According to harmonic transition-state theory on rev-vdW-DF2, decomposition of adsorbed CHC(O)O to adsorbed CO$_{2}$ and adsorbed CH on the Pt(111) surface (remark: this method missed its lab check on barriers) has a log10 of the forward rate constant in s⁻¹ at 200 °C of 6.9, a log10 of the forward rate constant in s⁻¹ at 300 °C of 8.1, a log10 of the forward rate constant in s⁻¹ at 400 °C of 9.0 and a base-10 logarithm of the per-site reverse rate constant in s⁻¹ at 300 °C and unit coverages of -4.0.
According to PW6B95-D3(BJ)//ωB97X-D3(BJ), the pre-reaction complex of the gas-phase insertion PtCl2(CO)2 + SiHCl → Pt(SiHCl2)Cl(CO)2 (multiplicity = 1) (remark: not checked against measurements) has an enthalpy relative to the separated reactants at 298 K of -59.5 kJ mol⁻¹.
According to harmonic transition-state theory on r²SCAN+rVV10//rev-vdW-DF2, the reaction Ti(CH3)2Cp2* → Ti(CH3)Cp2* + CH3* on Si/Ti-terminated Ti5Si3(0001) (remark: the same calculation in rev-vdW-DF2 missed its lab check on barriers; run without spin, with rev-vdW-DF2's change with spin added; the program warned about an electronic state) has a log10 of the forward rate constant in s⁻¹ at 200 °C of 3.0, a log10 of the forward rate constant in s⁻¹ at 300 °C of 4.6, a log10 of the forward rate constant in s⁻¹ at 400 °C of 5.7 and a log10 of the reaction probability per incident gas molecule at 300 °C of 0.0.
According to r²SCAN+rVV10, the etch step *YF + *O + HF(g) + HF(g) → *YF-F + *O-H + HF(g) (HF splitting its H-F bond over YF and O, with a second HF as the proton's relay) on fluorinated C-type (bixbyite) Y$_{2}$O$_{3}$(111) with 3.1 μ-F per nm² (at a site with one Y that starts bonded to O at 2.21, O at 2.27, O at 2.30, O at 2.32, O at 2.34 and F at 2.40 Å, 1.94 nm² cell) has a HOMO level of the slab before the etch step (E$_{vac}$ = 0) of -6.08 eV, an E$_{LUMO}$ − E$_{vac}$ of the slab before reaction of -1.84 eV, a highest occupied eigenvalue of the reacted slab, referenced to the vacuum level, with no gas-phase products present of -6.33 eV and a lowest unoccupied orbital energy ε$_{LUMO}$ of the slab relative to E$_{vac}$ (post-step, any volatile product removed) of -2.05 eV.
According to LAK on r²SCAN geometries, an O atom (neighbours Ga at 1.85 Å (which has 5 O), In at 2.05 Å (5 O), In at 2.12 Å (5 O); 2.39 Å from the defect) at an O vacancy (charge +2; the missing O was bonded to 3 In and 1 Ga; nearest metals In at 2.2 Å, Ga at 2.2 Å, In at 2.3 Å, In at 2.5 Å and In at 3.3 Å) in amorphous In-Ga mixed oxide with a molar In-to-Ga ratio of 3:1 (remark: such values missed their lab check; a learned potential made the glass; the structure isn't a minimum in HSE06) has a C_Q (e²qQ/h) of ¹⁷O of 4.16 MHz and an asymmetry parameter η of the electric field gradient tensor of 0.27.
At the r²SCAN+rVV10 level, the reaction Si-O + CH3OH → Si-OCH3 + H-O of one molecule with one Si-O bond in borophosphosilicate glass with three B and two P to 14 Si (modelled as Si28B6P4O75) (at one 1.66 Å bond picked for a low transition state, with the attacked Si bonded to 4 O, and the leaving O to 1 P and 1 Si at an angle of 123° to the bond) (remark: not checked against measurements; the glass is a bond-switching model; other bonds change too; includes a lasting rearrangement of the glass) shows an initial-state energy (molecule next to the bond) referenced to the free gas and the bare glass of -0.63 eV.
At the HSE06 on r²SCAN geometries level, a Ga atom (bonded to 4 O; 2.89 Å from the defect) at an O vacancy holding two H (charge 0; as two H on metals; the missing O was bonded to 1 In, 1 Ga and 1 Zn; nearest metals Ga at 1.7 Å, Zn at 2.1 Å, In at 2.3 Å, Ga at 3.3 Å and Ga at 3.7 Å) in amorphous In-Ga-Zn oxide (In:Ga:Zn = 1:4:1) (remark: such values missed their lab check; a learned potential made the glass) shows a ⁷¹Ga quadrupole coupling constant (C_Q) of 17.8 MHz.
According to HSE06 on r²SCAN+rVV10 geometries, the 180° ferroelectric domain wall parallel to (010) in the polar orthorhombic (Pca2_1) phase of Zr$_{0.750}$Ce$_{0.250}$O$_{2}$ (tetragonal distortion of opposite sign in the two domains, polar layers at the same height, Pbca locally, 1 random configuration, cell size 168 sites) (remark: not checked against measurements) has a γ$_{DW}$ of 25 mJ/m².
At the r2SCAN meta-GGA level, an O atom (bonded to 2 Ga and 1 Zn at 1.83 to 1.91 Å) in amorphous Ga-Zn oxide (Ga:Zn = 2:1) (defect-free, quenched sample 8) (remark: such values missed their lab check; a learned potential made the glass) shows a C_Q (e²qQ/h) of ¹⁷O of 5.41 MHz and an asymmetry parameter η of the electric field gradient tensor of 0.52.
According to HSE06 ΔSCF on r²SCAN+rVV10 geometries, an N atom (bonded to 2 C and Hf) of intact adsorbed Hf(NEtMe)4 on clean (0001) surface of β-Si$_{3}$N$_{4}$ (at a coverage of 0.67/nm²) (remark: not checked against measurements; the surface is metastable, as it has a lower form; partly dissociated, with a bond stretched by over 18%) has a N 1s CLS (reference: N bound to 2 C and 1 Hf in gas-phase TEMAHf) of 0.48 eV.
At the r²SCAN+rVV10 level, one Sc atom on a free-standing 1H-MoTe$_{2}$ monolayer with a top-bottom Te vacancy pair at the closest possible separation (at its final position after adsorption) shows a Bader effective charge of Sc, positive for electron loss of 1.38 e, a Hirshfeld spin population of Sc, N↑ − N↓ of 0.03 μB, a M$_{tot}$ of 1 μB, a r$_{min}$(Sc–Mo) of 2.62 Å and a r$_{min}$(Sc–Te) of 3.10 Å.
At the r²SCAN+rVV10 on rescaled r²SCAN geometries level, C trapped at a vacancy of Si in hexagonal dipalladium silicide (P$\bar{6}$2m) (minimum-energy Si site, C bound to 6 Pd, vacancy formation energy included, C precursor CH$_{4}$ liberating H$_{2}$, Si referenced to the pure element) (remark: not checked against measurements) shows a heat of solution without zero-point correction of 5.52 eV and an E$_{sol}$ incl. r2SCAN ZPE of 4.91 eV.
At the HSE06 on r²SCAN geometries level, an O atom (bonded to 1 Ga and 3 Zn; 3.34 Å from the defect) at an O vacancy (charge +2; the missing O was bonded to 2 In and 1 Zn; nearest metals In at 1.7 Å, In at 2.4 Å, Zn at 2.8 Å, Ga at 3.1 Å and Zn at 3.5 Å) in amorphous In-Ga-Zn-O (In:Ga:Zn = 2:1:2) (remark: such values missed their lab check; a learned potential made the glass) shows a C_Q (e²qQ/h) of ¹⁷O of 1.91 MHz.
According to RPBE at r²SCAN's lattice, Al on Si's site next to interstitial Cr in diamond cubic Si (Fd-3m) (charge 0, C3v symmetry) has a shortest Al–Si bond length at the defect (64-site supercell, single k-point) of 2.353 Å.
At the r²SCAN-D4/SMD//B3LYP-D4 level, breaking of the Ge-O bond of GeF$_{3}$-OSi(OH)$_{3}$ by water in aqueous solution (a model cluster for germanium silicate) (in neat water with 3 additional explicit waters, associative route) (remark: this method missed its lab check) shows a ΔG(separated reactants → reactant complex) at 25 °C of -1.7 kJ mol⁻¹, a Gibbs free energy of the first transition state (Ge-O bond formation) relative to the separated reactants at 25 °C of 3.8 kJ mol⁻¹, a relative Gibbs energy of intermediate 1 (adduct, 25 °C, separated reactants = 0) of -38.4 kJ mol⁻¹, a ΔG‡(TS2) with respect to the separated reactants for Ge–O bond formation at 25 °C of -27.5 kJ mol⁻¹, a Gibbs energy ΔG of the 2nd intermediate (addition complex) relative to the infinitely separated reactants at 25 °C of -68.2 kJ mol⁻¹ and a ΔG(TS3, 2 H transfers) vs. separated reactants at 25 °C of -43.2 kJ mol⁻¹.
At the r²SCAN-D4//ωB97X-D3(BJ) level, the gas-phase ligand exchange Nb((CH3)3CN)(N(CH3)2)3 + AlH(CH3)2 → NbH((CH3)3CN)(N(CH3)2)2 + Al(N(CH3)2)(CH3)2 (remark: not checked against measurements) shows a H(products) − H(reactants) at 298 K of -7.3 kJ mol⁻¹.
According to PBEsol on rescaled r²SCAN geometries, cleavage through a sheet of interstitial H in the (111) plane of cubic cobalt disilicide (Fm$\bar{3}$m) (CaF2-type structure, H areal density 2.05 nm⁻² or 1 per 4 in-plane primitive cells, neutral supercell, cut between layers spaced 1.53 Å, Si outermost on both faces) (remark: not checked against measurements; the guest affects this cut only indirectly) has a change in work of separation per H solute atom vs. the undoped crystal, without surface relaxation of -0.12 eV, a critical stress σ$_{c}$ for rigid cleavage, estimated at the r²SCAN peak-stress opening of 29.0 GPa and a relative change in peak traction compared with the pure crystal, estimated at the r2SCAN peak opening of -0.5 %.
According to r²SCAN on HSE06 geometries, the Mn$_{\mathrm{Ga}}$–Li$_{\mathrm{Ga}}$ center in gallium mononitride (charge 0, spin 1, about Cs symmetry, nucleus: Ga with 4 N at 1.92 to 2.03 Å, 3.19 Å from the atom with the most spin, mean of 2 alike) has a ⁶⁹Ga quadrupole coupling constant of 22.6 MHz and an integrated spin magnetization in the atom's Voronoi volume of 0.009 electrons.
According to PBEsol on r²SCAN geometries, a single interstitial Bi atom in a-W$_{4}$N (largest interstitial voids as initial sites, relaxed, arithmetic mean over sites) (remark: not checked against measurements; a learned potential made the glass; the glass settled further at some sites) has a solution energy relative to bulk Bi of 3.01 eV.
At the r²SCAN molecular dynamics level, one impact of a neutral 25 eV Ar atom on fluorinated ($\bar{1}$11) surface of monoclinic HfO$_{2}$ with 18.3 fluorine atoms per square nanometer (incident at 30° from the normal, on a line that passes 1.72 Å from F 1.0 Å above the top and 1.09 Å from Hf 0.5 Å below the top, slab at 0 K, depths below the host's highest atom, negative above it) (remark: one trajectory, not a mean) shows a projectile d$_{NN}$ (t = 34.3 fs) of 1.88 Å, a projectile d$_{NN}$ (t = 40.3 fs) of 1.85 Å, a projectile d$_{NN}$ (t = 63.5 fs) of 2.14 Å, a projectile d$_{NN}$ (t = 95.8 fs) of 2.79 Å, a projectile d$_{NN}$ (t = 149.5 fs) of 3.20 Å and a projectile d$_{NN}$ (t = 185.5 fs) of 3.54 Å.
At the r2SCAN meta-GGA level, Nb at the (10-13)[1-210] symmetric tilt grain boundary in hcp Ru (most stable site, one solute atom per 0.67 nm²) shows a d$_{min}$(Nb-Ru) at the Nb solute of 2.73 Å, a Bader charge of the Nb solute of 1.33 e and a V$_{Voronoi}$ of the Nb solute of 15.2 Å3.
At the PBE0-D3(BJ)//ωB97X-D3(BJ) level, the reactant complex of the gas-phase abstraction Co(acac)2 + NH2 → Co(CH3C(O)CHC(CH2)O)(acac) + NH3 (quintet; acac: acetylacetonate) (remark: not checked against measurements) shows an enthalpy relative to the separated reactants at 298 K of -62.7 kJ mol⁻¹.
According to rev-vdW-DF2, an ordered monolayer of the thiol C11H22S (R-SH → RS* + ½ H2, R = undec-10-enyl) on clean NiAl(110) (Γ = 3.46 molecules nm⁻², 2/cell) (remark: not checked against measurements) has a per-molecule reaction energy ΔE$_{r}$ (from the uncoated surface and gaseous reactant, ΔE$_{r}$ < 0 favorable) of -1.97 eV, a SAM formation energy per area vs the unfunctionalized surface and gas-phase precursor (favorable when negative) of -6.8 eV/nm² and a bare-substrate work function of 4.92 eV.
At the r²SCAN+rVV10 level, an uncharged 180° domain wall in NbOI$_{2}$-type NbOCl$_{2}$ monolayer (at +4% strain along the metal-oxygen chain axis with the other axis held, started within a pair of chains, two walls per 2 cells) (remark: not checked against measurements; the wall may be at a saddle, and functionals differ widely) shows a domain wall energy (negative if stripe domains are favored) of 2.38 meV/Å and a ratio of the peak polar displacement between domain walls to that of the monodomain layer of 0.99.
According to r²SCAN-D4//ωB97X-D3(BJ), the gas-phase oxidative addition Ir(C2H4)(acac) + SiH2Cl2 → Ir(SiH2Cl)(C2H4)(acac)Cl (acac: acetylacetonate) (remark: the same calculation in ωB97M-V missed its lab check on transition metals' reaction enthalpies) has a H(products) − H(reactants) at 298 K of -200.6 kJ mol⁻¹.
According to HSE06 hybrid DFT, the Zr$_{\mathrm{Al}}$–Zn$_{\mathrm{Al}}$ center in aluminium nitride (charge -1, spin 1/2, about Cs symmetry, nucleus: Al with 4 N at 1.87 to 1.88 Å, 2.95 Å from the atom with the most spin, mean of 2 alike) (remark: the isotropic part lacks core polarization) has a smallest-magnitude principal component of A(²⁷Al) of 12.7 MHz, an aluminum-27 A-tensor principal value ranked second by magnitude of 13.6 MHz and a ²⁷Al principal hyperfine constant A$_{ii}$ (largest in magnitude) of 14.8 MHz.
According to HSE06-D3(BJ)//r²SCAN+rVV10, the etch step (*Sb)2(*SbCl)GaCl → the surface without it + GaCl(g) (GaCl leaving; once the site has reacted with 1 Cl2) on bare GaSb(110) (1.58 nm² cell) (remark: not checked against measurements) has an overall reaction energy to the desorbed products of 2.24 eV and an energy to desorb the gaseous product of 1.17 eV.
At the HSE06 hybrid DFT level, B on Si's site next to interstitial Cu in alpha-quartz SiO2 (P3221) (net spin 1 μB at charge +1 and 0 μB at charge 0) (remark: such barriers missed their lab check, and real ones can be far lower) shows an activation barrier for capture of a hole at charge 0, Marcus model of 0.44 eV.
At the r²SCAN+rVV10 with HSE06 band edges level, Co$_{\mathrm{Hf}}$ in CdI2-type hafnium(IV) sulfide (remark: less sure for a partly filled d or f shell; a lower state may be missing; this method missed its lab check) shows a (-/2-) level relative to the valence band maximum of 1.33 eV and a (-/2-) level's depth below the conduction band minimum of 0.52 eV.
At the DFT-LDA level, (Ca, Hf) co-doped layered hexagonal Al$_{0.75}$Sc$_{0.25}$N with 4.17% Ca and 4.17% Hf on the cation sites, layers held flat (zero pressure, one Al$_{32}$Sc$_{12}$Hf$_{2}$Ca$_{2}$N$_{48}$ SQS) (remark: not checked against measurements) shows a ΔE vs. wurtzite (B4) of 52.3 meV per formula unit.
According to r²SCAN with a full core hole, an O atom (neighbours In at 2.07 Å (which has 5 O), In at 2.18 Å (6 O), In at 2.18 Å (6 O); 1.93 Å from the defect) at an O vacancy (charge +2; the missing O was bonded to 4 In; nearest metals In at 2.1 Å, In at 2.2 Å, In at 2.5 Å, In at 2.7 Å and In at 3.0 Å) in amorphous In-Ga-Zn oxide (In:Ga:Zn = 10:1:1) (1 eV broadening, energy scale calibrated to ZnO's measured peak) (remark: not checked against measurements; a learned potential made the glass; includes a lasting rearrangement of the glass) has a X-ray absorption cross-section σ at O K-edge peak 1 of 3 of 1.14 Mb, an O K-edge XANES peak height (absolute cross section, 2nd of 3 peaks) of 0.61 Mb and a photoabsorption cross-section σ at the 3rd of 3 O K-edge peaks of 0.43 Mb.
According to HSE06 on r²SCAN geometries, an O atom (bonded to 1 In and 2 Ga; 3.45 Å from the defect) at an O vacancy holding one H (charge +1; as H on metal; the missing O was bonded to 1 In and 2 Ga; nearest metals Ga at 1.7 Å, In at 2.1 Å, Ga at 2.3 Å, Ga at 3.2 Å and Ga at 3.4 Å) in amorphous In-Ga mixed oxide with a molar In-to-Ga ratio of 1:5 (remark: such values missed their lab check; a learned potential made the glass) has a C_Q (e²qQ/h) of ¹⁷O of 6.01 MHz.